Simulation summary

compound, symmetry, case, functional, result
ordered Na2Al0.5Ga0.5F5, C2/m, -, SevenNet-0+D3(BJ) (machine-learned potential), G_VRH 25.21 GPa; aggregate Young's modulus Y (VRH) 64.82 GPa; maximum phonon frequency at Γ (simulation cell) 593.1 cm-1; mixing enthalpy with respect to Immm Na2AlF5 and Immm Na2GaF5 0.316 meV/atom; Poisson's ratio from the Hill-averaged bulk and shear moduli 0.286; longitudinal sound velocity vl (polycrystalline) 5.232 km s⁻¹
barium titanium tin oxide (Ba2TiSnO6), Amm2, "neutral copper interstitial defect (Cu_i), 30-atom cell, from the pure elements", DFT (PBEsol), formation energy 4.58 eV